First-principles data

At the HSE06 level, K2UZrO6 in Fm-3m shows a calculated E<sub>g</sub> of 3.87 eV. At the r²SCAN level, K<sub>4</sub>La<sub>3</sub>PuO<sub>8</sub> in R-3m, rhombohedral shows an average volume per atom of 18.3 Å³ per atom.